Relaxed structures from a DFT study of Cu on Ga's site at the As core of the Frank partial of vacancy type in GaAs (F-43m)

They can include metastable forms and reference structures, such as a clean host or a free molecule. Learned potentials proposed many of the starting structures, and made any amorphous part.

The defect in the dipole's cell (As308CuGa307, charge -1, net moment 1 μB), relaxed in r2SCAN:
616
Lattice="21.3215 -21.2769 -1.8854 20.0624 21.2769 1.9412 0 0 16.0337" pbc="T T T"
As 23.982 -11.882 0.047
Ga 26.307 -11.056 0.021
As 26.3 -8.593 0.031
Ga 28.545 -7.617 0.005
As 33.072 -7.446 0.03
Ga 7.858 -6.648 0.044
Ga 35.273 -6.255 0.05
As 28.512 -5.207 0.022
Ga 24.01 -4.548 0.041
As 7.899 -4.185 0.035
Ga 30.554 -3.879 0.033
As 35.278 -3.727 0.049
Ga 10.264 -3.63 -0.035
Ga 3.347 -2.966 0.03
As 24.098 -2.112 0.04
Ga 29.538 -1.698 0.035
Ga 26.36 -1.226 0.021
As 3.487 -0.484 0.042
As 37.707 -0.351 0.049
As 19.106 -18.341 0.091
Ga 21.496 -17.582 0.093
As 21.594 -15.119 0.072
Ga 23.96 -14.349 0.055
Ga 16.95 -14.1 0.077
As 17.005 -11.634 0.071
Ga 19.353 -10.949 0.065
Ga 12.43 -10.405 0.078
As 19.381 -8.498 0.064
As 12.445 -7.952 0.091
Ga 21.706 -7.757 0.053
Ga 14.813 -7.391 0.062
As 21.708 -5.31 0.054
As 14.843 -4.96 0.066
Ga 17.188 -4.327 0.07
Ga 37.636 -2.847 0.054
As 17.24 -1.908 0.093
Ga 19.554 -1.17 0.071
Ga 12.629 -0.65 0.115
Ga 14.947 2.157 0.217
Cu 10.871 3.207 0.378
As 12.605 1.681 0.912
Ga 9.572 7.479 1.714
As 9.571 9.981 1.846
As 7.418 6.125 1.909
As 14.084 7.668 1.902
As 16.308 11.03 1.946
Ga 11.685 11.337 1.904
Ga 27.508 -14.324 2
As 27.499 -11.813 2.025
Ga 29.716 -10.65 1.981
As 29.775 -8.175 2.019
Ga 25.159 -7.775 2.037
Ga 31.893 -6.781 2.035
As 25.152 -5.321 2.041
Ga 27.41 -4.388 2.025
As 31.888 -4.267 2.038
As 4.488 -3.855 2.035
Ga 6.873 -3.196 2.05
Ga 34.052 -2.929 2.046
As 27.722 -1.955 2.03
Ga 22.99 -1.251 2.049
As 34.064 -0.301 2.04
Ga 4.796 0.303 2.028
Ga 31.871 0.995 2.03
As 22.982 1.177 2.046
Ga 25.29 1.952 2.032
As 4.972 2.799 2.013
Ga 7.411 3.531 1.983
As 32.154 3.477 2.021
Ga 34.54 4.033 2.023
As 25.295 4.359 2.022
As 18.513 4.531 2.039
Ga 27.641 4.924 2.019
Ga 20.806 5.303 2.023
As 34.654 6.519 2.013
As 27.724 7.357 2.004
As 20.844 7.741 1.994
Ga 30.103 7.861 2.007
Ga 23.157 8.475 1.997
Ga 16.32 8.582 1.967
As 30.125 10.317 1.999
As 23.185 10.918 1.982
Ga 25.524 11.597 1.988
Ga 18.609 11.865 1.963
As 25.557 14.041 1.978
As 18.634 14.323 1.953
Ga 20.972 15.101 1.965
As 21.038 17.56 1.958
As 22.679 -18.41 2.103
Ga 17.939 -17.488 2.094
As 25.144 -15.158 2.058
As 18.069 -15.009 2.081
Ga 20.434 -14.279 2.077
As 20.487 -11.815 2.068
As 13.549 -11.336 2.072
Ga 22.827 -11.052 2.053
Ga 15.902 -10.715 2.075
As 22.847 -8.591 2.053
As 15.923 -8.265 2.078
As 8.956 -7.574 2.056
Ga 18.271 -7.621 2.07
Ga 11.305 -6.967 2.065
As 18.292 -5.184 2.075
As 11.316 -4.486 2.069
Ga 20.607 -4.454 2.062
Ga 13.725 -4.121 2.074
As 20.682 -2.017 2.065
As 13.699 -1.727 2.083
Ga 16.073 -1.069 2.079
As 7.132 -0.707 2.052
Ga 38.949 0.456 2.051
As 16.243 1.324 2.085
Ga 18.512 2.102 2.06
Ga 13.868 5.268 2.137
As 11.448 4.758 2.401
As 12.732 1.527 3.405
As 10.859 6.87 3.674
Ga 12.895 8.275 3.893
As 12.892 10.714 3.917
Ga 15.127 11.773 3.947
As 15.147 14.253 3.941
As 17.499 17.6 3.947
As 19.964 20.875 3.949
Ga 26.299 -11.059 4.032
As 26.294 -8.594 4.041
As 12.449 -7.938 4.046
Ga 28.526 -7.593 4.016
As 33.074 -7.463 4.038
As 28.501 -5.191 4.032
Ga 24.013 -4.551 4.049
Ga 30.551 -3.876 4.038
As 35.277 -3.732 4.047
Ga 3.345 -2.966 4.031
Ga 29.535 -1.697 4.017
Ga 26.361 -1.232 4.045
As 3.487 -0.484 4.006
Ga 1.155 0.395 3.998
As 30.53 0.5 4.038
Ga 35.357 0.52 4.036
As 26.392 1.149 4.046
Ga 21.849 2.018 4.049
Ga 15.042 2.137 4.022
As 8.577 2.61 4.046
As 35.617 3.051 4.032
Ga 3.754 3.64 3.989
As 28.732 4.116 4.043
As 21.903 4.452 4.034
Ga 31.12 4.479 4.038
Ga 24.211 5.19 4.041
Ga 17.405 5.352 4.044
As 31.212 6.936 4.017
Ga 33.577 7.481 4.02
As 24.271 7.619 4.001
As 17.437 7.784 3.986
Ga 26.61 8.271 3.987
Ga 19.731 8.584 3.998
As 26.641 10.704 3.986
As 19.746 11.032 3.974
Ga 29.015 11.245 4
Ga 22.07 11.79 3.983
As 22.113 14.245 3.972
Ga 24.464 14.955 3.983
Ga 17.463 15.13 3.954
Ga 19.867 18.398 3.957
As 19.107 -18.341 4.102
Ga 21.497 -17.584 4.107
As 21.595 -15.12 4.083
Ga 23.96 -14.351 4.067
Ga 16.95 -14.105 4.083
As 23.977 -11.884 4.059
As 17.006 -11.639 4.077
Ga 19.354 -10.951 4.073
Ga 12.438 -10.392 4.06
As 19.383 -8.499 4.072
Ga 21.708 -7.759 4.06
Ga 14.813 -7.368 4.089
Ga 7.858 -6.646 4.064
Ga 35.272 -6.261 4.054
As 21.71 -5.312 4.063
As 14.834 -4.93 4.102
Ga 17.183 -4.318 4.079
As 7.899 -4.179 4.071
Ga 37.634 -2.848 4.061
As 24.098 -2.115 4.054
As 17.234 -1.897 4.069
Ga 19.55 -1.162 4.058
Ga 12.7 -0.777 4.13
As 37.706 -0.351 4.053
Ga 8.24 0.119 4.144
As 19.548 1.268 4.092
As 15.139 4.529 4.065
Ga 10.264 -3.642 4.177
Ga 11.056 3.214 4.226
As 10.346 -1.223 4.813
Ga 28.608 1.825 4.799
Ga 9.573 7.332 5.766
As 9.601 9.883 5.828
As 7.364 6.137 5.897
As 13.993 7.523 5.932
Ga 11.686 11.313 5.917
Ga 27.514 -14.324 6.046
As 27.501 -11.814 6.034
Ga 29.724 -10.665 5.951
As 29.777 -8.185 6.002
Ga 25.16 -7.775 6.049
Ga 31.891 -6.777 6.033
Ga 27.41 -4.384 6.041
As 31.886 -4.261 6.042
As 4.467 -3.853 6.042
As 27.74 -1.953 6.043
As 34.123 -0.331 6.047
Ga 4.663 0.335 6.029
Ga 31.93 0.874 6.039
Ga 25.214 1.912 6.039
As 4.952 2.815 5.998
As 32.152 3.414 6.029
Ga 7.383 3.587 6.004
Ga 34.525 4.024 6.034
As 25.334 4.341 6.028
Ga 27.665 5.059 6.024
Ga 20.798 5.292 6.041
As 34.653 6.512 6.026
As 27.712 7.455 6.011
As 20.858 7.734 5.997
Ga 30.107 7.881 6.015
Ga 16.245 8.514 5.98
Ga 23.168 8.478 6.003
As 30.134 10.333 6.007
As 23.188 10.919 5.989
As 16.28 10.98 5.958
Ga 25.532 11.581 5.997
Ga 18.587 11.841 5.973
As 25.561 14.032 5.99
As 18.623 14.305 5.962
Ga 20.964 15.093 5.972
As 21.035 17.555 5.963
As 22.693 -18.406 6.115
Ga 17.936 -17.487 6.102
As 25.15 -15.154 6.076
As 18.068 -15.007 6.09
Ga 20.434 -14.278 6.086
As 20.487 -11.813 6.078
As 13.54 -11.315 6.078
Ga 22.827 -11.05 6.066
Ga 15.901 -10.726 6.081
As 22.847 -8.589 6.064
As 15.925 -8.281 6.081
As 8.975 -7.58 6.064
Ga 18.269 -7.623 6.077
Ga 11.359 -7.09 6.078
As 25.153 -5.32 6.053
As 18.286 -5.186 6.081
As 11.407 -4.663 6.086
Ga 20.601 -4.458 6.067
Ga 13.738 -3.995 6.106
Ga 6.834 -3.167 6.066
Ga 34.067 -2.946 6.051
As 20.651 -2.023 6.071
As 13.844 -1.547 6.149
Ga 22.964 -1.26 6.056
Ga 16.194 -1.02 6.092
As 6.922 -0.64 6.084
Ga 38.956 0.455 6.06
As 22.935 1.167 6.051
As 16.041 1.382 6.137
Ga 18.375 2.117 6.083
As 18.496 4.542 6.066
Ga 13.898 5.069 6.079
As 12.116 3.412 6.401
As 10.377 -1.181 7.343
Ga 28.607 1.828 7.273
As 10.706 6.874 7.832
Ga 12.835 8.205 7.929
As 12.874 10.67 7.929
As 15.14 14.247 7.948
Ga 26.306 -11.057 8.05
Ga 28.543 -7.614 8.023
As 33.069 -7.445 8.043
As 28.511 -5.205 8.037
As 7.915 -4.171 8.05
Ga 30.552 -3.877 8.047
Ga 10.277 -3.611 7.986
Ga 3.352 -2.957 8.047
Ga 26.359 -1.227 8.037
Ga 8.326 0.215 7.964
Ga 1.159 0.398 8.035
As 30.529 0.501 8.037
As 26.392 1.154 8.033
As 8.583 2.822 8.044
As 35.616 3.049 8.038
Ga 3.777 3.646 8.007
As 28.731 4.123 8.012
As 21.911 4.451 8.042
Ga 31.121 4.48 8.018
Ga 24.217 5.189 8.016
As 31.212 6.938 8.018
Ga 33.573 7.496 8.024
As 24.272 7.619 8.011
As 17.451 7.785 7.98
Ga 26.611 8.27 8.032
Ga 19.743 8.585 7.99
As 26.641 10.702 8.012
As 19.75 11.033 7.978
Ga 29.013 11.243 8.011
Ga 15.109 11.759 7.953
Ga 22.073 11.792 7.989
As 22.11 14.246 7.979
Ga 24.46 14.956 7.987
Ga 17.46 15.128 7.962
As 17.5 17.601 7.955
Ga 19.873 18.402 7.965
As 19.987 20.88 7.958
As 19.107 -18.34 8.108
Ga 21.498 -17.58 8.112
As 21.596 -15.117 8.092
Ga 23.962 -14.346 8.084
Ga 16.952 -14.1 8.094
As 23.981 -11.881 8.069
As 17.006 -11.634 8.088
Ga 19.355 -10.948 8.082
Ga 12.432 -10.402 8.094
As 26.3 -8.593 8.051
As 19.382 -8.497 8.08
As 12.447 -7.947 8.107
Ga 21.707 -7.757 8.069
Ga 14.813 -7.379 8.08
Ga 7.866 -6.64 8.06
Ga 35.272 -6.256 8.064
As 21.708 -5.31 8.071
As 14.84 -4.944 8.085
Ga 24.01 -4.549 8.057
Ga 17.186 -4.317 8.088
As 35.277 -3.729 8.063
Ga 37.635 -2.848 8.07
As 24.096 -2.113 8.056
As 17.232 -1.897 8.114
Ga 29.536 -1.697 8.05
Ga 19.549 -1.167 8.089
Ga 12.688 -0.563 8.124
As 3.494 -0.473 8.06
As 37.705 -0.351 8.065
Ga 35.357 0.518 8.06
As 19.556 1.264 8.057
Ga 21.855 2.017 8.057
As 15.116 4.534 8.124
Ga 17.389 5.356 8.083
Ga 14.94 2.134 8.245
Ga 10.729 4.371 8.15
As 12.585 1.77 8.917
Ga 9.492 7.573 9.806
As 14.1 7.669 9.934
As 9.537 10.035 9.889
Ga 11.686 11.341 9.923
Ga 29.7 -10.623 10.037
As 29.768 -8.155 10.044
Ga 27.41 -4.387 10.042
As 4.504 -3.838 10.049
As 27.723 -1.954 10.045
As 7.172 -0.655 10.042
Ga 4.812 0.316 10.039
Ga 31.871 0.995 10.046
Ga 25.289 1.952 10.049
As 4.974 2.815 10.03
As 32.154 3.478 10.037
Ga 7.39 3.596 10.049
Ga 34.54 4.033 10.04
As 25.295 4.359 10.04
Ga 27.641 4.925 10.036
Ga 20.814 5.305 10.048
As 7.379 6.176 9.958
As 34.655 6.52 10.029
As 27.725 7.357 10.021
As 20.852 7.743 10.005
Ga 30.104 7.861 10.024
Ga 23.164 8.479 10.011
Ga 16.343 8.592 9.977
As 30.127 10.317 10.016
As 23.191 10.923 9.997
As 16.31 11.034 9.963
Ga 25.529 11.603 10.004
Ga 18.614 11.869 9.979
As 25.564 14.05 9.994
As 18.637 14.326 9.969
Ga 20.977 15.105 9.982
As 21.043 17.565 9.975
As 22.684 -18.408 10.12
Ga 17.939 -17.489 10.111
As 25.146 -15.156 10.092
As 18.069 -15.01 10.098
Ga 20.434 -14.279 10.096
Ga 27.507 -14.318 10.081
As 20.487 -11.814 10.086
As 27.494 -11.806 10.062
As 13.55 -11.336 10.087
Ga 22.827 -11.051 10.075
Ga 15.902 -10.713 10.091
As 22.847 -8.591 10.071
As 15.923 -8.261 10.092
Ga 25.159 -7.774 10.057
As 8.96 -7.573 10.069
Ga 18.271 -7.618 10.086
Ga 11.308 -6.961 10.081
Ga 31.892 -6.772 10.05
As 25.152 -5.321 10.058
As 18.291 -5.18 10.091
As 11.321 -4.478 10.088
Ga 20.606 -4.452 10.078
As 31.886 -4.261 10.052
Ga 13.726 -4.092 10.092
Ga 6.893 -3.166 10.051
Ga 34.052 -2.927 10.061
As 20.679 -2.015 10.083
As 13.688 -1.693 10.11
Ga 22.988 -1.25 10.066
Ga 16.068 -1.06 10.11
As 34.063 -0.299 10.056
Ga 38.948 0.458 10.066
As 22.981 1.178 10.062
As 16.242 1.332 10.123
Ga 18.511 2.102 10.084
As 18.524 4.532 10.074
Ga 13.985 5.276 10.141
As 11.57 4.756 10.537
As 12.73 1.532 11.49
As 10.866 6.896 11.681
Ga 12.916 8.295 11.922
As 12.894 10.73 11.933
Ga 28.522 -7.584 12.043
Ga 3.35 -2.962 12.044
Ga 29.537 -1.696 12.034
As 3.488 -0.48 12.012
Ga 1.157 0.398 12.009
As 35.617 3.051 12.048
Ga 3.762 3.642 12.024
As 31.213 6.936 12.034
Ga 33.577 7.481 12.036
As 24.272 7.62 12.018
As 17.453 7.791 11.997
Ga 26.611 8.273 12.004
Ga 19.744 8.588 12.008
As 26.643 10.706 12.002
As 19.754 11.038 11.989
Ga 29.017 11.246 12.015
Ga 15.132 11.783 11.964
Ga 22.078 11.797 11.997
As 15.149 14.261 11.956
As 22.122 14.254 11.988
Ga 24.475 14.967 11.999
Ga 17.466 15.135 11.97
As 17.5 17.604 11.963
Ga 19.869 18.402 11.973
As 19.963 20.878 11.963
As 19.107 -18.341 12.119
Ga 21.499 -17.586 12.125
As 21.592 -15.121 12.103
Ga 23.957 -14.353 12.096
Ga 16.949 -14.105 12.099
As 23.975 -11.884 12.081
As 17.005 -11.639 12.092
Ga 26.295 -11.054 12.065
Ga 19.353 -10.95 12.09
Ga 12.438 -10.393 12.076
As 26.292 -8.589 12.063
As 19.383 -8.499 12.087
As 12.448 -7.939 12.061
Ga 21.708 -7.758 12.077
Ga 14.811 -7.365 12.102
As 33.074 -7.449 12.051
Ga 7.857 -6.649 12.073
Ga 35.274 -6.253 12.069
As 21.711 -5.312 12.079
As 28.499 -5.184 12.053
As 14.832 -4.927 12.114
Ga 24.014 -4.549 12.066
Ga 17.183 -4.318 12.098
As 7.896 -4.182 12.074
Ga 30.552 -3.876 12.056
As 35.278 -3.726 12.063
Ga 37.636 -2.844 12.077
As 24.099 -2.114 12.07
As 17.231 -1.898 12.094
Ga 19.547 -1.163 12.079
Ga 26.363 -1.231 12.061
As 37.706 -0.348 12.069
As 30.531 0.501 12.055
Ga 35.357 0.52 12.052
As 26.393 1.15 12.062
As 19.551 1.268 12.113
Ga 21.852 2.019 12.068
Ga 15.034 2.135 12.064
As 8.577 2.606 12.071
As 28.733 4.117 12.059
As 15.129 4.53 12.129
As 21.906 4.453 12.058
Ga 31.121 4.479 12.054
Ga 24.213 5.191 12.061
Ga 17.401 5.357 12.074
Ga 10.261 -3.649 12.196
Ga 12.685 -0.769 12.182
Ga 8.243 0.113 12.171
Ga 11.052 3.177 12.344
As 10.334 -1.237 12.847
Ga 28.609 1.826 12.816
As 9.613 9.883 13.848
As 7.414 6.109 13.939
Ga 9.641 7.316 13.861
Ga 11.683 11.329 13.934
Ga 29.737 -10.67 13.973
As 29.78 -8.187 14.021
Ga 4.651 0.326 14.042
As 4.967 2.804 14.019
As 32.152 3.414 14.046
As 25.337 4.341 14.046
Ga 27.667 5.059 14.042
As 34.652 6.512 14.043
As 27.711 7.456 14.028
As 14.055 7.614 13.954
As 20.855 7.735 14.016
Ga 30.107 7.882 14.032
Ga 23.166 8.478 14.02
Ga 16.292 8.561 13.991
As 30.133 10.334 14.024
As 23.187 10.919 14.005
As 16.302 11.016 13.974
Ga 25.531 11.579 14.012
Ga 18.605 11.86 13.988
As 25.56 14.031 14.006
As 18.633 14.32 13.978
Ga 20.972 15.101 13.987
As 21.04 17.561 13.977
As 22.694 -18.41 14.132
Ga 17.936 -17.488 14.119
As 25.16 -15.162 14.092
As 18.065 -15.008 14.107
Ga 20.429 -14.279 14.103
Ga 27.535 -14.341 14.062
As 20.484 -11.814 14.094
As 27.511 -11.823 14.051
As 13.539 -11.316 14.095
Ga 22.823 -11.049 14.084
Ga 15.9 -10.728 14.096
As 22.845 -8.588 14.081
As 15.924 -8.283 14.094
Ga 25.157 -7.769 14.068
As 8.97 -7.581 14.079
Ga 18.269 -7.626 14.093
Ga 11.355 -7.099 14.094
Ga 31.892 -6.777 14.053
As 25.153 -5.316 14.07
As 18.288 -5.191 14.096
As 11.403 -4.675 14.102
Ga 20.602 -4.46 14.084
Ga 27.41 -4.38 14.062
As 31.888 -4.261 14.061
Ga 13.736 -4.013 14.124
As 4.453 -3.87 14.057
Ga 6.817 -3.201 14.07
Ga 34.068 -2.945 14.07
As 20.655 -2.025 14.086
As 27.741 -1.95 14.062
Ga 22.967 -1.261 14.072
Ga 16.184 -1.028 14.118
As 6.885 -0.694 14.067
As 34.124 -0.331 14.065
Ga 38.958 0.455 14.076
Ga 31.931 0.874 14.056
As 22.938 1.166 14.068
Ga 25.217 1.912 14.056
Ga 18.38 2.118 14.103
Ga 7.424 3.536 14.079
Ga 34.525 4.024 14.051
As 18.487 4.543 14.094
Ga 13.868 5.184 14.107
Ga 20.792 5.294 14.062
As 13.834 -1.569 14.181
As 16.046 1.376 14.163
As 11.64 4.251 14.452
Ga 28.609 1.828 15.29
As 10.314 -1.206 15.373
As 10.921 6.795 15.816
Ga 12.841 8.301 15.926
As 12.902 10.739 15.941
Ga 8.194 0.156 15.987
Ga 3.782 3.634 16.023
As 28.732 4.122 16.029
Ga 31.122 4.48 16.035
Ga 24.217 5.189 16.032
As 31.212 6.938 16.035
Ga 33.573 7.495 16.041
As 24.268 7.618 16.029
As 17.444 7.785 16.003
Ga 26.608 8.268 16.049
Ga 19.736 8.579 16.012
As 26.637 10.7 16.028
As 19.746 11.029 15.996
Ga 29.009 11.242 16.027
Ga 15.13 11.795 15.97
Ga 22.068 11.785 16.007
As 22.104 14.238 15.996
As 15.151 14.273 15.965
Ga 24.451 14.944 16.004
Ga 17.469 15.142 15.978
As 17.505 17.611 15.971
Ga 19.877 18.407 15.981
As 19.99 20.883 15.972
Ga 1.158 0.396 16.052
As 30.53 0.501 16.055
Ga 35.358 0.518 16.078
As 26.394 1.154 16.051
As 19.562 1.26 16.073
Ga 21.859 2.016 16.073
As 8.585 2.614 16.07
As 35.616 3.048 16.055
As 21.912 4.45 16.058
As 15.046 4.552 16.146
Ga 17.34 5.352 16.096
